According to LDA on r2SCAN+rVV10 geometries, an unsupported AlN(110) film (NaCl structure, Fm-3m, 10 cation layers) (2×2 supercell, 5 H₂O adsorbed on each surface per 46 Å² cell) (remark: not checked against measurements) has a 0 K formation energy E_form relative to wurtzite bulk (P63mc) and H₂O(g) of -230.6 meV per cation and an energy of the bulk phase the film was cut from, relative to bulk wurtzite (P63mc) of 188.1 meV per cation.